DFT results

Crystal, Space group, Functional, Bulk modulus [GPa]
InAl₅Sb₂As₄, "Pm, no. 6", PET-MAD-S 1.6 (machine-learned potential), 59
CeAu4ZnGa, I-4m2, MACE-MPA-0 (machine-learned potential), 98